At the r²SCAN with HSE06 band edges level, Li on Ca's site in Ca2ScSbO6 (space group P21/c) (remark: further charges may be stable) shows a zero phonon line (electron capture at charge 0) of 4.64 eV, a relaxation energy (electron capture at charge 0) of 1.17 eV, a mean phonon energy (electron capture at charge 0) of 56 meV, a lower bound on the Huang Rhys factor (electron capture at charge 0) of 20.9, a classical barrier to nonradiative capture (electron capture at charge 0) of 2.57 eV and an emission peak if radiative (electron capture at charge 0) of 3.47 eV.

At the r²SCAN+U level, a (2 1 0) slab of cubic rubidium manganese trichloride (terminated by a half layer of RbCl, with MnCl2 beneath) shows a filled surface states above valence top of 0.39 eV and a tensile surface stress averaged over directions of -0.1 N/m.

At the DD-RSH-CAM level, Mg on La's site in La2Zr2O7 (space group Fd-3m) shows a transition level above valence band (+2/+1) of 1.45 eV, a transition level below conduction band (+2/+1) of 5.28 eV, a transition level above valence band (+1/0) of 1.62 eV, a transition level below conduction band (+1/0) of 5.11 eV, a transition level above valence band (0/-1) of 1.70 eV and a transition level below conduction band (0/-1) of 5.02 eV.

At the r2SCAN meta-GGA level, the (310) surface of cubic LaTiO3 (space group Pm-3m) (ending in half a plane of O over LaTiO) shows a tensile surface stress averaged over directions of 1.4 N/m.

According to HSE06 hybrid DFT, a vacancy–Al defect pair (V_O–Al_Sc) in cubic scandium(III) oxide has a net spin moment (charge +2) of 0 μB, a net spin moment (charge +1) of 1 μB, a net spin moment (charge 0) of 0 μB and a net spin moment (charge -1) of 1 μB.

According to r2SCAN meta-GGA, the (0001) surface of CaNi2Si (space group P63/mmc) (ending in Ca over Ni) has a work function of 3.33 eV.

According to HSE06 hybrid DFT, a random alloy of Nb0.75Ta0.25S2 (space group P63/mmc) has a computed band gap of 0.50 eV.

At the r²SCAN+rVV10 with HSE06 band edges level, an In atom occupying a Cd lattice site (In_Cd) in ordered Hg0.125Cd0.875Te (space group No. 216) (site 24g at 0.0 0.25 0.25, in the growth that favours it most) shows a formation energy with Fermi level in mid gap of 0.03 eV.

According to r2SCAN meta-GGA, a (1 0 -2) slab of GaNa3S3 (space group No. 14) (Na-terminated, with Na beneath, from the bulk band edges) has an ionization potential of 4.77 eV.

According to HSE06 hybrid DFT, a S atom occupying a F lattice site (S_F) in CH10AlFN2O6P2 (space group No. 63) has a transition level above valence band (0/-1) of 3.63 eV and a transition level below conduction band (0/-1) of 3.70 eV.

At the HSE06 hybrid DFT level, a (1 0 0) slab of ordered Sr0.5Ca0.5O (space group No. 141) (SrCaO2-terminated, with SrCaO2 beneath, from the bulk band edges) shows an ionization potential of 4.65 eV.

At the r2SCAN meta-GGA level, a self-trapped hole in FeSi4P4 (space group P1) (remark: no self-trapped carrier was found) shows a trapping energy of 0.00 eV.

At the HSE06 hybrid DFT level, AgBiO2 (space group P21/m) shows a computed layer band gap of 3.18 eV.

According to r2SCAN meta-GGA, the (001) surface of AgScCr2O8·2H2O (space group P-1) (ending in half a plane of Ag over O) has an outer atoms move out from slab middle (Ag) of 0.10 Å.

At the r²SCAN with HSE06 band edges level, interstitial Ga in CaGa2S4 (space group Fddd) shows a transition level above valence band (+3/+1) of 0.79 eV, a transition level below conduction band (+3/+1) of 3.16 eV, a transition level above valence band (+1/-1) of 2.96 eV and a transition level below conduction band (+1/-1) of 0.99 eV.

At the r²SCAN with HSE06 band edges level, a Pd monovacancy (V_Pd) in AlPd2Ti2Sb (space group No. 122) (in the growth that favours it most) (remark: further charges may be stable) shows a formation energy with Fermi level in mid gap of 2.11 eV.

According to r²SCAN on a learned potential's paths, Ba diffusion via vacancies in barium trimolybdate (space group No. 14) (ion charge: 2, path: the easiest) has a migration barrier of 2.09 eV.

According to r2SCAN meta-GGA, La5Ti5O17 (space group Pnnm) has a net magnetic moment of 0.01 μB per atom.

According to r2SCAN meta-GGA, a (3 1 1) slab of lacunar spinel Mo4GaSe8 (terminated by Mo (out of GaMo), with 2 Se and Mo beneath and, on the other side, Se-terminated, with Se, Ga (out of GaMo) and 2 Mo beneath) has a mean surface energy of 0.57 J/m² and a mean tensile surface stress averaged over directions of 0.6 N/m.

According to r²SCAN with HSE06 band edges, a Eu atom occupying a Sr lattice site (Eu_Sr) in strontium gallate (space group No. 4) (site 2a at 0.2 0 0.04) has a zero phonon line (hole capture at charge 0) of 2.97 eV, a relaxation energy (hole capture at charge 0) of 0.71 eV, a mean phonon energy (hole capture at charge 0) of 54 meV, a lower bound on the Huang Rhys factor (hole capture at charge 0) of 13.2, a classical barrier to nonradiative capture (hole capture at charge 0) of 1.79 eV and an emission peak if radiative (hole capture at charge 0) of 2.26 eV.

According to r²SCAN with HSE06 band edges, a N atom occupying an O lattice site (N_O) in gamma-TCP (site 18h at 0.16 0.84 0.57, in the growth that favours it most) (remark: further charges may be stable) has a formation energy with Fermi level in mid gap of 1.12 eV.

At the r²SCAN+rVV10 level, a (0 2 1) slab of In2Te (space group No. 63) (In-terminated, with In and Te beneath) shows a tensile surface stress averaged over directions of 0.0 N/m.

According to r2SCAN meta-GGA, the (001) surface of SrTaF7 (space group P21/m) (ending in half a plane of F over half a plane of F and TaF2, from the bulk band edges) has an electron affinity of 3.86 eV.

According to HSE06 hybrid DFT, the (21-30) surface of 2H-CuAlO2 (space group P63/mmc) (ending in CuO2 over 2 Al, from the bulk band edges) has an ionization potential of 5.44 eV.